Simulation summary

Calculations on HgGa4As4S (space group R3m) with PET-OMAD-S (machine-learned potential) yield a volume of 23.2 Å³ per atom.